First-principles data

Within PET-MAD-S 1.6 (machine-learned potential), BaCa2Au2 (Cmc21) is found to have a bulk modulus of 35 GPa. Mg2 P4 Si1 Sn1 (I-4, no. 82) was studied in DFT-PBEsol, where its bulk modulus equals 67 GPa.